Compound; Functional; W_sep [J m⁻²]; Shortest distance across the interface [Å]; Φ(NbSe₃) − Φ(HfTe₃) [eV]
film of P2₁/m NbSe₃ (101̄) on P2₁/m HfTe₃ (001); r2SCAN+rVV10; 0.29; 3.44; -0.39